Q: What does SevenNet-0 (machine-learned potential) give for Cu₇HgS₆Te₂ (space group P3m1)?
A: The minimum optical phonon frequency ω_min at the Γ point (imaginary modes negative) is 14.36 cm-1.

Q: What does GFN1-xTB (tight binding) give for InGaAl₂P₄ (indium gallium aluminum phosphide) (space group P3m1) (+1.5% biaxial strain in the (0001) plane)?
A: The minimum optical phonon frequency ω_min at the Γ point (imaginary modes negative) is 49.20 cm-1.